Simulation summary

- ordered Ta$_{0.5}$Nb$_{0.5}$W [P2/m, No. 10], under biaxial strain of +2% in the (001) plane: LDA density of states N(E) averaged over approximately E$_{F}$ ± 0.2 eV 0.685 states/eV per atom
- MgRuO3 [R-3]: PBE density of states N(E) averaged over approximately E$_{F}$ ± 0.2 eV 0.369 states/eV per atom, degree of spin polarisation around E$_{F}$ -94.25 %, maximum site-projected spin moment 1.514 μB